{"formula": "amorphous In-Ga-O with In:Ga = 1:1", "case": "O atom (bonded to 3 In and 1 Ga; 2.89 Å from the defect) at an O vacancy holding one H (charge +1; as H on metal; the missing O was bonded to 4 In; nearest metals In at 2.2 Å, In at 2.3 Å, In at 2.4 Å, In at 2.5 Å and In at 3.7 Å)", "xc": "DFT (r2SCAN)", "remark": "not checked against measurements; a learned potential made the glass; without the cell's charged background, about 0.2 eV higher per unit of positive charge; with the core hole its sign may differ", "O 1s binding energy shift in the initial-state approximation, relative to the O mean in the pristine film [eV]": -0.12, "O 1s BE shift (initial state only, same atom, defective minus pristine) [eV]": 0.04}